DFT results

## Cs2TlIBr2 (01-12) [P-3m1]
r2SCAN results
surface energy: 0.08 J/m²

## LiTlFe4O8 [F-43m], temperature: 300, grain: 50
r²SCAN+U results
share of the heat-carrying phonons' scattering that is by four-phonon collisions at 300 K by the Boltzmann equation in r2SCAN+U: 4.0 %
free path beyond which half of the heat is carried at 300 K by the Boltzmann equation in r2SCAN+U: 59.3 nm
share of the lattice thermal conductivity in r2SCAN+U at 300 K that is left in grains of 50 nm: 53 %

## Cu2HgO2 [P41212], temperature: 600, bands: hse06, carriers: holes, doping: 19
r²SCAN's bands fitted to HSE06's (with spin-orbit coupling) results
band gap of the bands used, in HSE06 with spin-orbit coupling: 1.34 eV

## MgSiF6 [R-3], temperature: 300, mass of: Si, mass: 195.1
Boltzmann equation in r²SCAN, with Si's mass set to 195.1 results
mean lattice thermal conductivity at 300 K by the Boltzmann equation in r2SCAN, with one element's mass changed: 8.74 W/(m K)
lattice thermal conductivity in its best direction at 300 K by the Boltzmann equation in r2SCAN, with one element's mass changed: 10.08 W/(m K)
lattice thermal conductivity in its worst direction at 300 K by the Boltzmann equation in r2SCAN, with one element's mass changed: 8.07 W/(m K)
ratio of the best direction's lattice thermal conductivity to the worst's at 300 K by the Boltzmann equation in r2SCAN, with one element's mass changed: 1.25
mean lattice thermal conductivity with one isotope of each element at 300 K by the Boltzmann equation in r2SCAN, with one element's mass changed: 8.87 W/(m K)
mean width of the phonons, as a share of their frequency, at 300 K by the Boltzmann equation in r2SCAN, with one element's mass changed: 1.89 %

## antifluorite Be2B (210)
r2SCAN results
surface energy: 1.49 J/m²

## Li7V2O6F3 [C2/m]
r²SCAN+U, at 300 K with vibrations results
volume at 300 K with vibrations by r2SCAN+U: 8.63 Å³ per atom

## Sn3Ge5Si2O20 [P2]
r2SCAN results
volume: 9.7 Å³ per atom

## Ta3SeS8 (103) [P21/m]
r²SCAN+rVV10 results
surface energy: 0.28 J/m²